Crystal  Space group  System  Method  Result
MgNiCuSn  #216  -  DFT (PBEsol)  electronic density of states near the Fermi level (within about 0.2 eV) 0.293 states/eV per atom; Fermi velocity averaged over the Fermi surface 8.999 10⁵ m/s; G_VRH 42.34 GPa; VRH-averaged elastic modulus E 112.8 GPa; elastic stiffness c11 134.6 GPa; elastic stiffness c12 100.2 GPa
Ni₂SnSb  #187  -1.2% biaxial strain in the (0001) plane  LAK  electronic density of states near the Fermi level (within about 0.2 eV) 0.493 states/eV per atom; Fermi velocity averaged over the Fermi surface 6.484 10⁵ m/s; strain energy per atom 2.819 meV atom⁻¹; average in-plane normal stress (+ tensile, − compressive) -2.069 GPa
ZrAlC₂  #123  -  hybrid DFT (HSE06)  electronic density of states near the Fermi level (within about 0.2 eV) 0.526 states/eV per atom; Fermi velocity averaged over the Fermi surface 4.764 10⁵ m/s; G_VRH 92.52 GPa; VRH-averaged elastic modulus E 238.9 GPa; elastic stiffness c11 357.5 GPa; elastic stiffness c12 155.9 GPa
TiRuCoGa  #216  at 2 GPa  rSCAN  electronic density of states near the Fermi level (within about 0.2 eV) 0.115 states/eV per atom
Mo₂N (dimolybdenum nitride)  #162  on the lattice of Ta2N  DFT (r2SCAN)  electronic density of states near the Fermi level (within about 0.2 eV) 0.647 states/eV per atom
CaCo₂SiP  #107  -  DFT (r2SCAN)  electronic density of states near the Fermi level (within about 0.2 eV) 0.543 states/eV per atom; free-carrier plasma energy averaged over all directions 3.650 eV; bare in-plane plasma frequency ωp,ab 3.409 eV; ωp ∥ c 4.089 eV; directionally averaged resistivity–mean free path product 14.90 10⁻¹⁶ Ω m²; (ρλ)_ab 15.52 10⁻¹⁶ Ω m²
WRu2  P63/mmc  -  DFT-LDA  electronic density of states near the Fermi level (within about 0.2 eV) 0.879 states/eV per atom
WTi₃CN  #38  -  optB88-vdW  electronic density of states near the Fermi level (within about 0.2 eV) 0.540 states/eV per atom
IrCu₃Ag₂  #164  -  DFT (PBEsol)  electronic density of states near the Fermi level (within about 0.2 eV) 0.536 states/eV per atom; G_VRH 63.30 GPa; VRH-averaged elastic modulus E 169.4 GPa; elastic stiffness c11 297.2 GPa; elastic stiffness c12 135.1 GPa; elastic stiffness c13 109.6 GPa
LaAuGa₆  #123  -  r²SCAN+SOC  electronic density of states near the Fermi level (within about 0.2 eV) 0.259 states/eV per atom
CoGe2  Fm-3m  on the lattice of CoSi2  DFT-LDA  electronic density of states near the Fermi level (within about 0.2 eV) 0.380 states/eV per atom; Fermi velocity averaged over the Fermi surface 7.123 10⁵ m/s; largest on-site spin moment 0.000 μB
LaIrAs  I41md  -2% biaxial strain in the (100) plane  DFT (PBEsol)  electronic density of states near the Fermi level (within about 0.2 eV) 0.623 states/eV per atom; strain energy per atom 9.993 meV atom⁻¹; average in-plane normal stress (+ tensile, − compressive) -3.705 GPa
VAu  Cmmm  -  BEEF-vdW  electronic density of states near the Fermi level (within about 0.2 eV) 1.176 states/eV per atom; Fermi velocity averaged over the Fermi surface 2.442 10⁵ m/s
Sr₂AuSb  #123  -  AM05  electronic density of states near the Fermi level (within about 0.2 eV) 0.312 states/eV per atom; Fermi velocity averaged over the Fermi surface 6.215 10⁵ m/s
FeRh2In  P4/mmm  at 3 GPa  hybrid DFT (HSE06)  electronic density of states near the Fermi level (within about 0.2 eV) 0.165 states/eV per atom; spin polarization ratio near the Fermi energy 51.22 %; largest on-site spin moment 3.739 μB
Mn5Ga  Cmmm  -  DFT (PBEsol)  electronic density of states near the Fermi level (within about 0.2 eV) 0.994 states/eV per atom; spin polarization ratio near the Fermi energy 38.50 %; G_VRH 101.5 GPa; VRH-averaged elastic modulus E 264.8 GPa; largest on-site spin moment 2.633 μB; Poisson's ratio (Hill) 0.304